aqueous [Ni(C6H12NO4)(H2O)2]⁺, octahedral, triplet, ligand bound by 2 alcohol OH, 1 amine N and 1 carboxyl O, protonated at coordinated alcohol O ×2; ligand, in any protonation state: bicinate / ωB97M-V/SMD//B3LYP-D4 with no outer waters / WBI(Ni–O_carboxyl): 0.22 / Ni-N(amine) bond order (Wiberg): 0.21 / Wiberg bond order from Ni to the ligand's alcohol OH: 0.15 / smallest WBI between Ni and a coordinated water molecule: 0.14 / largest Ni–O(water) Wiberg bond index: 0.16
[Ni(C4H5O6)(H2O)4]⁺(aq), octahedral, triplet, ligand bound by 1 alcohol OH and 1 carboxyl O, protonated at alcohol O, carboxyl O and coordinated alcohol O; ligand, in any protonation state: L-tartrate / ωB97M-V/SMD//B3LYP-D4 with no outer waters / WBI(Ni–O_carboxyl): 0.19 / Wiberg bond order from Ni to the ligand's alcohol OH: 0.15 / smallest WBI between Ni and a coordinated water molecule: 0.16 / largest Ni–O(water) Wiberg bond index: 0.17